First-principles data

Within DFT-PBEsol, L12 Pt3Pd is found to have a bulk elastic modulus of 268 GPa.
Within CHGNet 0.3.0 (machine-learned potential), AuAg2 (C2/m) (-0.75% biaxial strain in the (001) plane) is found to have a strain energy of 0.481 meV per atom and an average in-plane stress (tensile positive) of -0.552 GPa.